First-principles data

Ga4TeSe3 [P63mc] / r²SCAN, of the electrons alone, at long wavelengths / birefringence: 0.347 / refractive index: 2.721
Fe₂P₃O₁₀ [#11] / HSE06, on the structure from r²SCAN+U, of the electrons alone, at long wavelengths / birefringence: 1.135 / refractive index: 2.155
monoclinic Sc₂O₃ / r²SCAN, of the electrons alone, at long wavelengths / birefringence: 0.052 / refractive index: 2.151; vs measured: Sc2O3 (phase not stated): refractive index = 1.994 (at 589 nm, only one index listed)
K₃Ta₃O₆(BO₃)₂ [#189] / r²SCANh, of the electrons alone, at long wavelengths / birefringence: 0.049 / refractive index: 1.922
layered hexagonal MgMoN₂ / r²SCAN, of the electrons alone, at long wavelengths / birefringence: 1.189 / refractive index: 3.342
Ga₃AlO₆ [#148] / r²SCANh, of the electrons alone, at long wavelengths / birefringence: 0.025 / refractive index: 1.899
Ba5V3O13 [P63/m] / HSE06, on the structure from r²SCAN, of the electrons alone, at long wavelengths / birefringence: 0.026 / refractive index: 1.779
KNbS₅ [#14] / r²SCANh, of the electrons alone, at long wavelengths / birefringence: 0.619 / refractive index: 2.324
wurtz-stannite Li₂CdGeO₄ / r²SCANh, of the electrons alone, at long wavelengths / birefringence: 0.069 / refractive index: 1.777
Ca2GeO4 [Cmcm] / r²SCAN0, of the electrons alone, at long wavelengths / birefringence: 0.035 / refractive index: 1.701
BaLu₂O₄ [#63] / PBE0, of the electrons alone, at long wavelengths / birefringence: 0.063 / refractive index: 1.959
γ-Ca₂SiO₄ / HSE06, of the electrons alone, at long wavelengths / birefringence: 0.020 / refractive index: 1.645; vs measured: size of the birefringence = 0.012 (γ), refractive index = 1.654 (γ, at 589 nm, greatest principal value)